{"formula": "one Rh atom on free-standing graphene with a single C vacancy", "case": "where it lands", "xc": "r2SCAN+rVV10", "Bader effective charge of Rh, positive for electron loss [e]": 0.44, "Hirshfeld magnetic moment of Rh [μB]": 0.32, "net spin moment [μB]": 1, "nearest-neighbour Rh–C distance [Å]": 1.88}